First-principles data

Q: What does DFT-r2SCAN give for tetragonal MgInRhO4 (P4122, #91)?
A: The EFG tensor eigenvalue V_zz for Mg is -0.50 ×10²¹ V/m², the η of the EFG at Mg is 0.42, the absolute value of the nuclear quadrupole coupling constant of magnesium is 2.40 MHz, the position of the highest-frequency peak in the magnesium NQR spectrum is 0.697 MHz, the EFG tensor eigenvalue V_zz for In is -3.67 ×10²¹ V/m² and the η of the EFG at In is 0.73.